Calculated properties

| compound | symmetry | theory | remark | formation enthalpy [eV per atom] |
|---|---|---|---|---|
| Sc2Ir | Fd-3m | vdW-DF-cx | doubtful: it includes the strain energy of another functional's geometry | -0.77 |
| Cs₃AgAuI | C2/c | DFT-r2SCAN | - | -0.67 |
| Ti₂Sn | P6₃/mmc | PET-OMAD-S (machine-learned potential) | - | -0.41 |
| Co₂Cu₅ | I4/mmm | vdW-DF-cx | doubtful: it includes the strain energy of another functional's geometry | 0.06 |
| V₂MnNi₃Ga₂ | Pn-3m | DFT-r2SCAN | doubtful: a missing or small moment may come from starting with too little spin, or none | -0.26 |
| HfTiNi2SiGe | Cm | DFT (LDA) | doubtful: it includes the strain energy of another functional's geometry | -0.81 |
| Hf5Ru4Zn | P4/mmm | DFT-HSE06 | doubtful: it includes the strain energy of another functional's geometry | -0.84 |
| In₅N₂As₂Sb | Cm | DFT-HSE06 | doubtful: it includes the strain energy of another functional's geometry | 0.05 |
| Cu₈In | I4/mmm | DFT (LDA) | doubtful: it includes the strain energy of another functional's geometry | 0.02 |
| Ti₁₀ON | P-1 | r²SCAN+rVV10 | - | -0.90 |
| Rb₂Cd₂OSe₂ | C2/m | MS0 | doubtful: it includes the strain energy of another functional's geometry | -1.07 |
| ZrTa5Nb4 | P4/mmm | DFT-r2SCAN | - | 0.04 |
| Au₂Ag₂SnBi | I4mm | r²SCAN+SOC | doubtful: it includes the strain energy of another functional's geometry | 0.00 |
| Tl2LiAgBr2Cl2 | Pmm2 | vdW-DF-C09 | - | -1.20 |
| CsLiSnCl₆ | P312 | MACE-MPA-0+D3(BJ) (machine-learned potential) | - | -1.64 |
| SrZrAs₂O₈ | C2/m | r²SCAN+rVV10 | - | -2.41 |
| NbI₃Br | C2/m | rVV10 | - | -0.95 |
| Ti6V6MnCu2 | Fmmm | PET-OMat-S (machine-learned potential) | - | -0.06 |
| Si₃Ge₂Sn | I-4m2 | DFT-HSE06 | - | 0.07 |
| Ir₃RhAl₁₂ | Imm2 | SOGGA11 | - | -0.77 |
| calciotantite (CaTa₄O₁₁) | - | DFT-PBEsol | - | -3.02 |
| Cd3Hg2S4Te | Imm2 | r²SCAN+D3(BJ) | - | -0.55 |
| TiAg8 | I4/mmm | DFT-PBEsol | - | 0.07 |
| SrY2S3 | P-3m1 | MS-B86bl | doubtful: it includes the strain energy of another functional's geometry | -2.04 |